Computed values

## hydroxylated α-cristobalite SiO<sub>2</sub>(101) (4.9 OH/nm², single silanols), etch step (*O)3Sn(OH) + HCl(g) → (*O)3SnCl + H2O(g) (HCl replacing OH; Sn in place of the reacting Si atom), periodic slab with a lateral area of 1.63 nm²
HSE06-D3(BJ)//r²SCAN+rVV10 with a CCSD(T) cluster correction results
remark: r2SCAN+rVV10 missed its lab check on barriers; a higher saddle may lie on the way; the saddle covers only a later part of the step
activation barrier (from the start of the path): 0.20 eV
transition-state energy (relative to the separated reactants): -0.87 eV
overall barrier (largest rise from any state to a later one, desorption included): 0.57 eV